Simulation summary

## GeBi2I2 in No. 166, 2D sheet, layer count 1
DFT-LDA results
cleavage energy E_cl: 0.16 J/m2

## CuAlI4 in No. 12, 2D sheet, 3-layer-thick film
PBE+D3(BJ) results
cleavage energy E_cl: 0.27 J/m2

## rhombohedral MoS2, 2D sheet, 4-layer-thick film
PBE+D3(BJ) results
cleavage energy E_cl: 0.55 J/m2

## ordered MgI1.25Br0.75 in No. 8, 2D sheet, layer count 1
r²SCAN+D3(BJ) results
cleavage energy E_cl: 0.18 J/m2

## Sb2SeTe2 in No. 166, 2D sheet, layer count 1
SevenNet-0+D3(BJ) (machine-learned potential) results
cleavage energy E_cl: 0.47 J/m2

## ScInSe3 in No. 156, 2D sheet, 3-layer-thick film
PET-OMat-S+D3(BJ) (machine-learned potential) results
cleavage energy E_cl: 0.48 J/m2

## monoclinic InSe, 2D sheet, 3-layer-thick film
PET-OMAD-S+D3(BJ) (machine-learned potential) results
cleavage energy E_cl: 0.89 J/m2

## ordered Mo0.75W0.25SSe in No. 160, 2D sheet, 2-layer-thick film
r²SCAN+D3(BJ) results
cleavage energy E_cl: 0.50 J/m2